Crystal  Symmetry  System  Functional  Remark  Result
monoclinic C3Cr2Ta2  C2/m  -  PBEsol  -  cell length a 10.29 Å; b lattice parameter 3.001 Å; lattice constant c 5.117 Å; ρ_calc 11.18 g/cm3; mean nearest-neighbour (NN) spacing 2.011 Å; β angle of the conventional unit cell 109.2 °
monoclinic Co2Ni4Pd5  P2/m  aluminum at the cobalt position (Al_Co), 1 in 6  PBEsol  -  electronic density of states near the Fermi level (within about 0.4 eV) 1.263 states/eV per atom; spin polarisation near the Fermi level -48.15 %; net spin magnetization integrated over the cell 19.67 Bohr magnetons; largest single-site spin moment (m_max) 1.901 Bohr magnetons
Sc3GaN4  C2/m  neutral Ga vacancy, 32-atom cell  r2SCAN  -  mean outward NN displacement Δr around the defect 0.147 Å; max. displacement of host atoms 0.162 Å
monoclinic Br6CdMn2  C2/m  -  N12  -  largest single-site spin moment (m_max) 4.363 Bohr magnetons
orthorhombic Ag2S2SnTe(100) slab  Cmc21  18.4 Å film  PBEsol  -  VBM depth below vacuum 5.11 eV
orthorhombic BiCu4Sn3  Pmm2  antimony at the tin position (Sb_Sn) (site 3 of 3), 16.7% Sb  r2SCAN  -  cell length a 4.201 Å; b lattice parameter 5.068 Å; lattice constant c 7.296 Å; average distance from the impurity site to the 6 nearest atoms 2.693 Å; relative change in volume per atom 0.366 %
monoclinic potassium hexafluoroarsenate(001) slab  C2/m  12.6 Å film  r2SCAN  -  VBM depth below vacuum 10.15 eV
Ta4Ru3RhGa2Al2  Imm2  -  SevenNet-l3i5 (machine-learned potential)  doubtful: the cell and its end members may not have kept one structure  ΔH_mix relative to Ta2Rh2GaAl (P-6m2) and Ta2Ru2GaAl (P-6m2) -17.09 meV atom⁻¹